{"formula": "Sc₄SbBi₃", "sg": "P2/c, monoclinic", "xc": "PET-OMAD-S (machine-learned potential)", "formation energy [eV/atom]": -0.81}
{"formula": "BaMgAu₂Cd", "sg": "C2, monoclinic", "xc": "r2SCAN", "formation energy [eV/atom]": -0.62}
{"formula": "Rb₂Cd₂OSe₂", "sg": "C2/m, monoclinic", "xc": "HSE06", "formation energy [eV/atom]": -1.08}
{"formula": "AgPbSeF", "sg": "P4/nmm, tetragonal", "xc": "PBEsol", "formation energy [eV/atom]": -1.03}
{"formula": "HfZrN₂", "sg": "Pmmn, orthorhombic", "xc": "MACE-MPA-0 (machine-learned potential)", "formation energy [eV/atom]": -1.75}
{"formula": "YScSi", "sg": "I4/mmm, tetragonal", "xc": "r2SCAN+D3(BJ)", "formation energy [eV/atom]": -0.77}
{"formula": "Ta₂MoGa₂", "sg": "P4/mbm, tetragonal", "xc": "BLYP", "remark": "doubtful: it includes the strain energy of another functional's geometry", "formation energy [eV/atom]": -0.02}
{"formula": "BaSr₃La₄N₄Se₄", "sg": "P1, triclinic", "xc": "r2SCAN", "formation energy [eV/atom]": -1.85}